DFT (r2SCAN) run on Ge at the Σ5 (001) twist grain boundary in fcc Ir, substituting for Ir 1.2 Å from the boundary plane, one solute atom per 0.74 nm² (remark: this method missed its lab check) finished: segregation energy ΔE_seg from a bulk Ir substitutional site (negative if bound) = -0.84 eV
DFT (r2SCAN) run on Ni segregant at the Ta-terminated Ir(111)/WC-type TaN(0001) coincidence interface, substituting on the most compressed Ir site, one solute atom per 1.02 nm², matched at 16:13 surface cells, rotated by 13.9°, TaN strained by 2.7% and 2.7% (remark: not checked against measurements; an idealized interface, with no sites tried inside the TaN) finished: segregation energy ΔE_seg from a bulk Ir substitutional site (negative if bound) = -0.23 eV